Calculated properties

Hf3PtC in Cmcm by r²SCAN → principal component of the electric field gradient at the platinum site 35.6 ×10²¹ V/m², asymmetry parameter η of the Pt EFG tensor 0.56